Crystal; Case; Functional; Remark; Adsorption energy of the intact molecule, negative when bound [eV]
a-HfO2 (6.7 OH/nm²); "HfCl4 adsorbed on a full inhibitor layer of trichloro(propyl)silane (bound by Si(nPr)Cl3 + H* → SiC3H7Cl2* + HCl; 2.5 per nm²), less one molecule per cell,, 1.19 nm² cell"; r2SCAN+rVV10; "not checked against measurements; one patch of a glass that a learned potential made"; -1.88